First-principles data

antipolar orthorhombic (Pbca) HfO₂ co-doped with 6.25 cat.% La and 6.25 cat.% Ta, clamped to the polar phase's (001) plane at 0% biaxial strain, in its own lowest orientation, one quasi-random Hf28La2Ta2O64 cell / LDA (remark: not checked against measurements) / smallest pseudocubic lattice constant: 4.991 angstrom / intermediate pseudocubic lattice parameter: 5.017 angstrom / maximum pseudocubic lattice parameter: 5.203 angstrom
ruthenium metal (No. 194), B-O pair (interstitial B and interstitial O), 96-site supercell, 4.14 Å apart, sharing no host neighbours, B beside 6 Ru, O beside 4 Ru / r2SCAN / change in total relaxation volume on association of the two defects: -0.1 Å^3 / maximum displacement d_max of the host atoms: 0.39 angstrom / Bader charge on B: -0.05 e / closest B-Ru contact: 2.01 angstrom / Bader charge on O: -0.96 e / closest O-Ru contact: 1.88 angstrom
Si(110) with an overlayer of SiO₂, Si atom (bonded to 1 O at 1.66 Å and 3 Si at 2.35 to 2.39 Å; 5.2 Å from the defect's centre; 1.0 Å into the Si from the interface) at interstitial H (charge -1; 1.3 Å into the amorphous SiO2 from the interface) in a stack / PBEsol ΔSCF on HSE06 geometries (remark: atoms' shifts narrowly missed their lab check; one small model of the interface; the frozen core made Si's shifts 12% too large in test molecules) / Si 2p BE shift vs. the same atom without the defect: -0.19 eV / initial-state component of the Si 2p CLS vs. the same atom in the defect-free cell: -0.18 eV / final-state relaxation contribution to the Si 2p BE shift vs. the same atom with no defect: -0.01 eV
aqueous cleavage of the In-O bond of In(OH)₂(H₂O)-OZn(OH)(H₂O)₂ (a cluster model of an oxide of In, Ga, Zn or Sn, such as IGZO or ITO) by HF₂⁻, 3 further explicit waters, etchant at 1 mol/L, a path on which the metal first binds the new group / ωB97M-V/C-PCM//B3LYP-D4 (remark: this method missed its lab check; the metal has fewer neighbors than in many solids, so may react far more easily than its film; the metal may hold too few waters; ωB97M-V's barriers on metals are below measured ones; forms with a further bridge, which can be much lower, were left out) / log10 of the reaction rate per bond in 1/s from the Eyring equation at 25 °C with 1 M etchant: 6.1
4H-silicon carbide, F-on-C substitution paired with a Ge-on-Si substitution (FC–GeSi), 4H polytype, charge 0, spin 1/2, on the hexagonal site of Si and the quasi-cubic site of C, about C1 symmetry, nucleus: F with 1 Si at 1.65 Å, part of the defect, 2.27 Å from the atom with the most spin / PBEsol on HSE06 geometries (remark: in a test radical the isotropic part was over 25% off the all-electron value) / ¹⁹F isotropic hfc constant: 126 MHz / axial component b of the fluorine-19 hyperfine interaction (A∥ = a_iso + 2b): 14.2 MHz
LaLuO₃ perovskite, (110) film at +2% biaxial strain, space group Pnma, pseudocubic axes a ≤ b, single domain at 0 K and fixed strain / PBEsol (remark: not checked against measurements) / min. principal dielectric constant (static): 26.6 / second-largest eigenvalue of the total (electronic + ionic) dielectric tensor: 29.6 / largest principal zero-frequency dielectric constant: 36.4
bare WC(0001), ending in W, ordered monolayer of the amine C4H11N (R-NH2 → RNH2*, R = butyl), 5.47 molecules per nm², 2 per cell / r2SCAN+rVV10 on rev-vdW-DF2 geometries (remark: not checked against measurements) / ΔE_rxn per molecule (vs uncoated surface + gas, negative if favourable): -1.32 eV / Φ_bare: 5.15 eV
gallium(III) nitride (No. 186), recoiling Ga atom, wurtzite structure, bonded to 4 N, 192-atom cell at 0 K, kicked about 3° off [10-10], 59° from pointing at a bonded neighbour, on a line that passes 0.6 Å from the N atom 3.7 Å ahead, one trajectory after a recoil of 51.4 eV / RPBE on r2SCAN geometries (remark: not checked against measurements) / excess energy of the relaxed damaged cell over the undamaged cell: 16.00 eV
zinc-blende gallium(III) arsenide, Ga-on-As antisite paired with a Ga-on-As antisite (GaAs–GaAs), charge 0, spin 1, about Cs symmetry, nucleus: Ga with 4 Ga at 2.40 to 2.57 Å, part of the defect and with the most spin, mean of 2 alike / HSE06 (remark: the ground state is unsure) / spin density integrated over the atom's Voronoi cell: 0.249 electrons / spin-up minus spin-down s occupation in the atom's PAW sphere: -0.001 electrons / Np↑ − Np↓ in the atom's PAW sphere: 0.205 electrons / d contribution to the site's PAW-sphere spin magnetisation: 0.011 electrons
dissociative electron capture by gaseous Cr(C₂H₄)(CO)₅ to form the Cr(C₂H₄)(CO)₄⁻ anion and neutral CO / PBE0-D3(BJ)//ωB97X-D3(BJ) (remark: not checked against measurements) / thermochemical threshold at 0 K: -0.17 eV
MgZn3Se4 (P-43m), N on Se's site, an ordered alloy / DD-RSH-CAM (remark: a lower state may be missing; a further charge may be stable; this method missed its lab check) / lowest value of q among the stable charge states: -1 e
the gas-phase dissociative electron attachment e⁻ + MgCp(SMe) → MgCp + SMe⁻ / CCSD(T)//ωB97X-D3(BJ) (remark: not checked against measurements) / thermochemical threshold at 0 K: 1.48 eV
reaction Si₂H₆* → 2 SiH₃* on Si-terminated C54-TiSi₂(111) precovered with 10.3 CH₃ per nm², 1.36 nm² cell / RPBE//rev-vdW-DF2 (remark: the layer has a lower arrangement that the search missed; the barrier may be too high, as the path starts above the reactants' lowest state; the surface itself rearranges; the program warned about an electronic state; counts from the reactant's rearranged layer; the top may be too high, as its layer is in a higher form than the reactant's; may include a further rebuilding of the surface; the barrier may be too low, as DFT didn't follow the whole path) / Ea,app (from the gas-phase reactant): 3.63 eV
bare Mo(110), band of the antisymmetric deformation of CH3 bonded to N (the lower in wavenumber of 2 such; 2 modes per cell) at the reacting site before the step NMe2* + H* → HNMe2 (earlier: HNMe2 dissociates at a bond to H), 1.1 nm² cell / PBEsol (remark: not checked against measurements) / IR intensity per cell from the dynamic dipole normal to the surface: 0.0 km/mol
CH3 adsorbed on Si-terminated MnP-type RhSi(011) (axes b < a < c) precovered with 13.9 F per nm², 1.58 nm² cell / rev-vdW-DF2 (remark: the surface itself rearranges; the layer rearranges into a lower form than its reference; the layer has a lower arrangement that the search missed; the search may have missed a lower arrangement of the layer; may include a further rebuilding of the surface; the layer is metastable) / Bader charge on the adsorbate (net): -0.55 e / work function change upon adsorption, ΔΦ: -0.39 eV / highest adsorbate normal-mode frequency (harmonic approximation): 3067 1/cm
one Y atom on suspended single-layer 1H-MoTe₂ containing one Mo vacancy / HSE06+rVV10 on r2SCAN+rVV10 geometries (remark: the same calculation in r2SCAN+rVV10 missed its lab check) / E_sheet + E_free atom − E_sheet+atom at the most stable site: 9.36 eV / transition-state energy for penetration relative to the free atom: -4.71 eV / energy of the lowest-energy site referenced to the adatom on the pristine sheet: -7.35 eV / energy difference between the penetration transition state and an adatom on the pristine sheet, positive if the transition state is higher: -2.70 eV